First-principles data

Nb6IrPt (#200) by PBEsol → bulk elastic modulus 232 GPa
CrSn2 (#139) by LDA → bulk elastic modulus 118 GPa